Computed values

hafnium germanate (HfGeO4) in #13 by WC (remark: doubtful) → hole mass (harmonic mean over directions) 2.656 m_e
(1 0 0) BeCdSn2P4 surface in #82, slab thickness = 11.3 Å by HSE06@PBE → electron affinity 3.7 eV
In2Te2S in #8 by r²SCAN+SOC (remark: doubtful: it includes the strain energy of another functional's geometry) → energy of mixing from In2Te3 and In2S3 in the Imm2 structure 30.22 meV/atom
Hf5Zr3Si8 in C2 by PW91 → density of states within about 0.4 eV of the Fermi level 0.325 states/eV per atom
MoWS2Te2 in P3m1, neutral Te vacancy (next to 3 W), 24-atom cell, from the pure elements by PBE+D3(BJ) → formation energy 2.3 eV
GeBi2Te4 in R-3m, Pb substituting for Bi, 1 in 8 by rev-vdW-DF2 → lattice constant a 4.345 Å, lattice constant c 41.43 Å, mean distance from the doped site to its 6 nearest neighbours 3.213 Å, change in volume per atom -0.730 %
(10-10) NiAs-type vanadium phosphide surface, slab thickness = 8.1 Å by GGA-PBE → work function 4.8 eV
Si2CGe in R3m, neutral C-on-Ge antisite, 28-atom cell, from the pure elements by DFT-LDA (remark: doubtful: it includes the strain energy of another functional's geometry) → formation energy 4.8 eV